Simulation summary

compound; system; method; remark; result
lanthanum-doped HfO2, antipolar orthorhombic phase (Pbca), 12.5% of cation sites doped, 3.12% of oxygen sites vacant as compensation; Hf28La4O62 SQS supercell, one configuration, matched to the polar phase's (111) plane at -2% biaxial strain, own lowest-energy orientation; r2SCAN+rVV10; -; "crystal volume per cation-sublattice site 33.67 Å³; σ_in-plane, mean (+ tensile, − compressive) -6.4 GPa"
Al0.75Sc0.25N in the NaCl (B1) structure containing 8.33% zinc and 8.33% zirconium on the metal sites; fully relaxed Al28Sc12Zr4Zn4N48 supercell, one special quasi-random structure; r2SCAN+rVV10; -; crystal volume per cation-sublattice site 19.20 Å³
vacancy-compensated Sc-doped Pca2₁ Hf0.5Zr0.5O2, Sc on 12.5% of cation sites and vacancies on 3.12% of O sites; (111)-oriented film at +2% epitaxial strain, biaxial, one Hf14Zr14Sc4O62 special quasirandom structure, uniform switching in which polar layers become spacers and vice versa; r2SCAN+rVV10; the polar phase is strongly distorted; "volume per cation at the transition state 33.97 Å³; computed energy gap (at the transition state) 4.18 eV"
wurtzite AlN co-doped with Mg (8.33% of cation sites) and Sn (8.33% of cation sites); 0 GPa, one Al40Mg4Sn4N48 quasirandom supercell, lowest of the unconstrained ferroelectric switching paths found, 48 formula units; r2SCAN+rVV10; -; "volume per cation at the transition state 22.16 Å³; c/a ratio at the transition state 1.606; computed energy gap (at the transition state) 2.58 eV"